orthorhombic Ca2PtO4(100) (#55) (5.7 Å slab) was studied in r²SCAN+rVV10, where its ionization potential (IP) equals 4.11 eV.
rhombohedral InAsF6(11-20) (#148) (3.8 Å slab) was studied in DFT-PBEsol, where its ionization potential (IP) equals 7.85 eV.
trigonal BeZn2SeTe2(11-20) (#156) (10.2 Å slab) was studied in BEEF-vdW, where its ionization potential (IP) equals 5.61 eV.
monoclinic GaAl2N3(010) (#9) (9.4 Å slab) was studied in DFT-HSE06, where its ionization potential (IP) equals 6.45 eV.